At the PBEsol level, Se substituting for Te in FrTe (Pbam) (1 in 16) shows a ΔE_sub of -0.12 eV. According to HSE12, Pt substituting for Sn in Sn6SiO8 (I-4m2) (1 in 12) has a calculated HOMO-LUMO gap of 1.031 eV. According to r²SCAN, Ru2Al3 (101) (I4/mmm, #139) (12.0 Å film) has an E_surf of 2.72 J/m². At the MACE-MPA-0 (machine-learned potential) level, Pb2SSe (Cm, #8) shows a B_0 of 41 GPa. According to HSE12s, the (10-10) surface of La3Pd2NiSn3 (P-62m) (6.6 Å film) (remark: doubtful: it includes the strain energy of another functional's geometry) has an E_surf of 1.11 J/m². At the HSE06 level, Pt5Cu (110) (P4/mmm, #123) (5.8 Å film) shows a calculated electronic band gap of 0.00 eV. At the r²SCAN level, Sc3ZnGa3Ge2 (P-62m, #189) shows a calculated electronic band gap of 0.00 eV. At the LDA level, Sb substituting for Se in 1T-VSe2 (P-3m1) (1 in 18) shows a N(E) within ~0.4 eV of E_F of 0.752 states/eV per atom, a spin polarization near the Fermi level of 3.50 %, a net spin magnetic moment per cell of 3.667 μB and a largest local spin magnetic moment μ_spin of 0.798 μB. According to vdW-DF3-opt2, K2AuAgO4 (010) (Amm2, #38) (10.7 Å film) (remark: doubtful: it includes the strain energy of another functional's geometry) has an E_surf of 0.31 J/m². According to PBEsol, a neutral vacancy on the Fe sublattice (V_Fe) in FeNi5 (Amm2, #38) (36-atom cell) has a N(E) within ~0.4 eV of E_F of 1.232 states/eV per atom, a spin polarization near the Fermi level of -59.20 %, a net spin magnetic moment per cell of 32.2 μB and a largest local spin magnetic moment μ_spin of 2.821 μB. According to PBEsol, CsNa2TaS4 (100) (I-42m, #121) (7.2 Å film) has an ionization energy of 5.90 eV. According to LDA, Pt substituting for Cu in CoCuAl (F-43m) (1 in 8) has a N(E) within ~0.4 eV of E_F of 1.122 states/eV per atom, a net spin magnetic moment per cell of 0.004 μB and a largest local spin magnetic moment μ_spin of 0.004 μB. At the v2-sregTM level, Fr3As (0001) (P63/mmc, #194) (11.3 Å film) shows a N(E) within ~0.2 eV of E_F of 0.847 states/eV per atom. At the r²SCAN level, a (110) film of TiAuZn2 (about 9 Å thick, with Cd for the outermost Zn) shows a WF of 4.51 eV. According to HSE06, a sheet of ScTe3 has a WF of 4.76 eV. According to LDA, the (11-20) surface of Nb4GeC2Sb (P-6m2) (8.2 Å film) has a N(E) within ~0.2 eV of E_F of 0.699 states/eV per atom.